First-principles data

At the r²SCAN+rVV10 with HSE06 band edges level, hexagonal TaS₂(0001) on a cubic Y₃Al₅O₁₂(100) substrate (remark: this method failed a lab check: a barrier's change between two metals on one substrate) shows an n-type Schottky barrier of 3.47 eV and a p-type Schottky barrier of 2.77 eV.